Calculated properties

* dissociative ionization of gaseous SeH by electron impact to give Se + H⁺ + 2 e⁻: r2SCAN-D4//ωB97X-D3(BJ) (remark: not checked against measurements) thermochemical threshold energy at 0 K 16.86 eV
* single carbon solute atom on a substitutional site 4.4 Å below the (110) surface of molybdenum, carbon relaxes away from the ideal site: rev-vdW-DF2 height of C above the clean surface's top atoms -5.25 Å, displacement of C from the lattice site 1.21 Å, distance from C to the nearest Mo 2.13 Å, Bader charge of C -1.19 e, largest displacement of a host atom 0.21 Å
* gas-phase dissociative ionization e⁻ + RhCp → Rh⁺ + Cp + 2 e⁻: r2SCAN-D4//ωB97X-D3(BJ) (remark: not checked against measurements; an atom's spin-orbit lowering may be too small) thermochemical threshold energy at 0 K 10.82 eV
* gas-phase reaction Sn(tBu)4 → SnH(tBu)3 + Me2C=CH2: transition-state theory on ωB97M-V//PBE0-D3(BJ) (remark: not checked against measurements) log10 of the high-pressure rate constant in s⁻¹ (200 °C) -23.9, log10 of the high-pressure rate constant in s⁻¹ (300 °C) -17.2, log10 of the high-pressure rate constant in s⁻¹ (400 °C) -12.4
* reaction Mo(N(CH3)2)3* → Mo(N(CH3)2)2* + N(CH3)2* on Mo/N-terminated β-Mo2N(001): rev-vdW-DF2 (remark: the program warned about an electronic state) Mo-N distance in the transition state (breaking bond) 3.17 Å, magnitude of the transition state's imaginary frequency (rigid slab) 119 cm-1, net Bader charge on the adsorbate in the transition state -0.52 e, zero-point correction to the forward barrier -0.06 eV
* dissociation of CHClBr2 into CClBr2 and H in the gas phase: r2SCAN-D4//ωB97X-D3(BJ) (remark: not checked against measurements) bond dissociation energy at 0 K 3.71 eV
* gaseous AlH2(NMe3), name: dihydrido(trimethylamine)aluminium: r2SCAN-D4//ωB97X-D3(BJ) (remark: not checked against measurements) vertical ionization energy 6.28 eV, adiabatic ionization energy 5.38 eV, adiabatic electron affinity 0.13 eV, anion vertical detachment energy 0.50 eV
* gas-phase dissociative electron attachment e⁻ + AuMe2 → AuMe⁻ + CH3: r2SCAN-D4//ωB97X-D3(BJ) (remark: not checked against measurements) thermochemical threshold energy at 0 K 0.48 eV
* low-cristobalite SiO2 (101) facet terminated by single silanols at 4.9/nm², O atom (in AlCl3HHfO2; bonded to H and Al; accepting an H bond from O) of the adsorbed product of the step Al-O-H* + HfCl4 → Al-O-HfCl3* + HCl (earlier: AlMe3 monomer binds at O-H and loses Me as CH4, then H2O replaces the grafted group's Me with OH, releasing CH4 (twice)), surface coverage 0.61 nm⁻²: HSE06 ΔSCF on r2SCAN+rVV10 geometries (remark: its lab check passed, but had no case like this; the product may have lower forms) core-level O 1s binding energy (from the vacuum level of the adsorbate-free surface, calibrated to one measured line) 537.77 eV, core-level O 1s binding-energy shift (relative to the substrate's own line) -0.18 eV
* monoclinic hafnia, substitutional Al impurity at the Hf site complexed with a Li interstitial defect (Al_{Hf}–Li_{i}), most favourable atomic arrangement for each defect charge: HSE (remark: not checked against measurements) transition level above valence band (+1/0) 0.64 eV, pressure coefficient of the transition level's height above the valence band (+1/0) -12 meV/GPa, pressure coefficient of the transition level's depth below the conduction band (+1/0) 12 meV/GPa
* amorphous oxide with a metal composition of In:Ga:Zn = 2:3:1, O atom (neighbours Ga at 1.82 Å (which has 3 O), Zn at 1.97 Å (4 O), In at 2.26 Å (6 O); 1.74 Å from the defect) at an O vacancy (charge 0; the missing O was bonded to 1 In, 1 Ga and 1 Zn; nearest metals Ga at 1.4 Å, Zn at 2.0 Å, In at 2.0 Å, In at 3.3 Å and Zn at 3.4 Å): HSE06 ΔSCF on r2SCAN geometries (remark: not checked against measurements; a learned potential made the glass) core-level O 1s binding-energy shift (relative to its element's mean in the defect-free film) -0.67 eV
* amorphous Al2O3 surface bearing 7.2 OH groups per nm², reaction O-H* + Mo(MeCp)(CO)2(NO) → O-Mo(CO)2(NO)* + MeCpH (Mo(MeCp)(CO)2(NO) = dicarbonyl(methylcyclopentadienyl)(nitrosyl)molybdenum) at a full inhibitor layer of bis(dimethylamino)dimethylsilane (bound by SiMe2(NMe2)2 + H* → SiC4H12N* + C2H7N; 1.8 per nm²), less one molecule per cell,, 1.11 nm² periodic slab, gas held at 10 Pa: transition-state theory on HSE06-D3(BJ)//r2SCAN+rVV10 (remark: not checked against measurements; one patch of a glass that a learned potential made; the slab has a lower form; with estimated vibrations) log10 of the rate constant of the reaction from the adsorbed state in s⁻¹ (250 °C) -1.9